Computed values

[GGA-PBEsol] U2Ta in I4/mmm: formation energy per atom = 0.20 eV/atom
[LDA] C3H7NO2Se in P212121 (remark: doubtful: it includes the strain energy of another functional's geometry): formation energy per atom = -0.56 eV/atom